Formula  Space group  Case  Functional  Result  expt.
chalcopyrite CdGeP2  I-42d  Si substituting for P, 1 in 16  hybrid DFT (HSE06)  theoretical largest energy gap near the Fermi level 0.856 eV; theoretical E_LUMO − E_HOMO 0.457 eV; total spin magnetic moment of the cell 1 μ_B; maximum local spin moment 0.196 μ_B  undoped CdGeP2 (I-42d): band gap 1.8 eV (0 K)
In2PAs  R3m  -  TM  theoretical largest energy gap near the Fermi level 0.264 eV; theoretical E_LUMO − E_HOMO 0.264 eV  -
Mg2HgZnSe4  I-42m  point defect Sb_{Mg}, 1/8 substitution  hybrid DFT (HSE06)  theoretical largest energy gap near the Fermi level 0.933 eV; theoretical E_LUMO − E_HOMO 0.000 eV  -
SnGe4Se3Te2  Cm  point defect Sn_{Te}^{0} (3-fold site), 30-site supercell  DFT (PBEsol)  theoretical largest energy gap near the Fermi level 0.252 eV; theoretical E_LUMO − E_HOMO 0.000 eV  -